Computed values

Q: What does rigid-ion Morse (force field) give for cubic BaTiO3 (Pm-3m) (+4.5% shear strain between [001] and [110])?
A: The E(ε) − E(0) is 10.59 meV atom⁻¹ and the shear stress τ is 5.881 GPa.

Q: What does PET-MAD-S 1.6+D3(BJ) (machine-learned potential) give for WMoAs2Br2 (P3m1) ((0001) in-plane biaxial strain of +2%)?
A: The E(ε) − E(0) is 9.402 meV atom⁻¹ and the average in-plane normal stress (+ tensile, − compressive) is 3.575 GPa.

Task: estimate the CHGNet 0.3.0 (machine-learned potential) result for MgCu2SiSe4 (Pmn21) (+1% strain along the [010] axis, no transverse cell relaxation).
Answer: E(ε) − E(0) 0.419 meV atom⁻¹ and axial stress under uniaxial loading (tensile positive) 0.610 GPa

Task: estimate the PBEsol result for TiMoMn4 (F-43m) (+0.8% biaxial strain in the (001) plane).
Answer: E(ε) − E(0) 1.293 meV atom⁻¹ and average in-plane normal stress (+ tensile, − compressive) 2.184 GPa